Simulation summary

compound & system & theory & remark & C_Q(⁶⁷Zn) [MHz] & quadrupolar asymmetry parameter η$_{Q}$ \\
\hline
reduced-density amorphous InGaZnO$_{4}$ (ρ = 5.53 g cm⁻³) & Zn atom (neighbours O at 1.93, 1.99 and 2.04 Å; H at 1.76 Å; nearest metal Zn at 3.02 Å; 1.76 Å from the defect) at an O vacancy holding two H (charge +2; as one H on metal and a hydroxyl; the missing O was bonded to 1 In, 1 Ga and 1 Zn; nearest metals Zn at 1.9 Å, In at 2.1 Å, Ga at 2.7 Å, Zn at 3.4 Å and Zn at 3.4 Å) & DFT-r2SCAN & such values missed their lab check; a learned potential made the glass & -19.5 & 0.43 \\